According to r2SCAN+rVV10, Sn(NMe2)4 adsorbed on α-cristobalite SiO2(101) with 4.9 Si-CH3 per nm² (not dissociated, surface concentration 0.61E14 cm-2) (remark: at best metastable, as a reacted form is lower in r2SCAN+rVV10) has a deformation energy of the surface of 0.09 eV, a deformation energy of the adsorbate of 0.05 eV, an interaction energy of the deformed adsorbate and surface of -0.71 eV and a nonlocal dispersion term of the adsorption energy of -0.55 eV.